formula & case & method & remark & Bader atomic charge of the Cu atom taking part in the reaction, at the transition state [e] & Bader atomic charge of the Ru atom taking part in the reaction, at the transition state [e] & Bader atomic charge of the C atom taking part in the reaction, at the transition state [e] \\
\hline
clean Cu(111) & reaction Ru(tmm)(CO)3 → Ru(tmm)(CO)2* + CO* (Ru(tmm)(CO)3 = tricarbonyl(trimethylenemethane)ruthenium) at a full inhibitor layer of pyridine (bound by pyridine → C5H4N* + ½ H2; 4.7 per nm²), A = 1.48 nm² per cell & r²SCAN+rVV10 & a surface atom is drawn up, over an unknown barrier; an unconfirmed saddle & 0.36 & 0.82 & 0.87 \\